Computed values

* an O vacancy with added H near the interface of Al2O3 on GaN(0001), 1.1 Å into the amorphous Al2O3 from interface 2, the N face, (000-1), of GaN against Al2O3: HSE06 (remark: one site in one model; the defect moves or rebonds away from this site; a lower structure may be missing; the passivant doesn't stay bonded at the defect; its depth differs with its charge; includes a wider rearrangement of the stack; not checked against measurements) Eb (>0 bound) vs. interstitial H at 5.1 Å in a-Al2O3, EF = E_VBM(GaN) -1.88 eV, H binding energy, EF at the center of the GaN band gap, reference interstitial H 5.1 Å into amorphous Al2O3, positive when bound -1.88 eV